NbPt2Se6 in No. 12 by DFT (LDA) => DOS within ~0.2 eV of EF 0.615 states/eV per atom
MoPt2 in No. 71, biaxial ε∥ = +2.4%, (001) plane by DFT-PBEsol => DOS within ~0.2 eV of EF 0.682 states/eV per atom, ⟨vF⟩ 4.852 10⁵ m/s
Cd2Zn2S3Te in Pmmm, on the lattice of Cd2Sn2S3Te by DFT-r2SCAN => DOS within ~0.2 eV of EF 0.141 states/eV per atom
Cu2NbN2Br in No. 187 by DFT (LDA) => DOS within ~0.2 eV of EF 0.707 states/eV per atom
TiNbCu3 in No. 107 by DFT-PBEsol => DOS within ~0.2 eV of EF 0.605 states/eV per atom, spin polarization around the Fermi energy 0.36 %, maximum local spin moment 0.186 μB
In in No. 229 by r²SCAN+D3(BJ) => DOS within ~0.2 eV of EF 0.431 states/eV per atom, ⟨vF⟩ 16.15 10⁵ m/s, elastic tensor component C11 39.51 GPa, elastic tensor component C12 45.36 GPa, elastic tensor component C44 7.78 GPa
NbSSe, sheet by WC => DOS within ~0.2 eV of EF 0.898 states/eV per atom
Ru2AuGa in No. 123 by DFT-PBEsol => DOS within ~0.2 eV of EF 1.206 states/eV per atom, ⟨vF⟩ 3.296 10⁵ m/s
Ti2NbN3 in No. 71 by WC => DOS within ~0.2 eV of EF 0.421 states/eV per atom
TaP in P-62m by vdW-DF-cx => DOS within ~0.2 eV of EF 0.353 states/eV per atom
HfSn2Te3S2Se, nanosheet by DFT-PBE => DOS within ~0.2 eV of EF 0.222 states/eV per atom
bcc Ta by DFT-r2SCAN => DOS within ~0.2 eV of EF 1.268 states/eV per atom, ⟨vF⟩ 6.114 10⁵ m/s
ZrTaN2 in P-6m2 by WC => DOS within ~0.2 eV of EF 0.446 states/eV per atom, ⟨vF⟩ 6.237 10⁵ m/s
MnCoB2 in No. 31 by DFT-PBE => DOS within ~0.2 eV of EF 0.462 states/eV per atom, spin polarization around the Fermi energy -48.88 %, maximum local spin moment 2.131 μB
Zn3Ge2 in No. 127 by DFT-PBE (remark: doubtful) => DOS within ~0.2 eV of EF 0.509 states/eV per atom
ordered MnNi2In0.5Ga0.5 in No. 166 by DFT-PBEsol => DOS within ~0.2 eV of EF 0.660 states/eV per atom, spin polarization around the Fermi energy -28.29 %, maximum local spin moment 3.361 μB
Mn6PbGe in No. 123 by MS2 (remark: not the ground state) => DOS within ~0.2 eV of EF 0.614 states/eV per atom, spin polarization around the Fermi energy -60.89 %, maximum local spin moment 2.904 μB
SrTi2SnS6 in No. 123, external pressure of 6 GPa by MS2 => DOS within ~0.2 eV of EF 0.211 states/eV per atom
SnSi2CGe2 in No. 44, biaxial ε∥ = +2.4%, (010) plane by DFT-PBE => DOS within ~0.2 eV of EF 0.022 states/eV per atom, energy difference ΔE with respect to the unstrained lattice 12.42 meV atom⁻¹, average in-plane stress (tensile positive) 4.147 GPa
LuH2 in No. 225, same cell size and shape as LaH2 by DFT-r2SCAN => DOS within ~0.2 eV of EF 0.242 states/eV per atom, ⟨vF⟩ 6.505 10⁵ m/s, isotropic shear modulus μ (Hill approximation) 24.06 GPa, Hill Young's modulus EH 44.60 GPa, elastic tensor component C11 53.83 GPa, elastic tensor component C12 -7.45 GPa
PtCo3GeS2 in R-3m by RPBE => DOS within ~0.2 eV of EF 0.765 states/eV per atom, spin polarization around the Fermi energy -14.39 %, maximum local spin moment 0.836 μB
Hf2TaS5Se in No. 156, +3% [1-100] uniaxial strain by PBE+D3(BJ) => DOS within ~0.2 eV of EF 0.293 states/eV per atom, energy difference ΔE with respect to the unstrained lattice 7.586 meV atom⁻¹, longitudinal stress in uniaxial tension (+) or compression (−) 3.936 GPa
HfZrVN3 in P3m1 by SCAN (remark: doubtful) => DOS within ~0.2 eV of EF 0.482 states/eV per atom
ZrTa3Si4 in No. 6 by DFT-PBE => DOS within ~0.2 eV of EF 0.515 states/eV per atom